With N12, we obtain for Cl at the Te position (Cl_{Te}) in Sc3As2Te in P63/mmc, No. 194 (site fraction 1/8) a mean density of states in a window of roughly ±0.4 eV centred on EF of 0.331 states/eV per atom.

With HSE06, we obtain for a neutral missing Pt atom (V_{Pt}) in SrPtZn in P4/nmm, No. 129 (24-site supercell) a mean density of states in a window of roughly ±0.4 eV centred on EF of 0.375 states/eV per atom.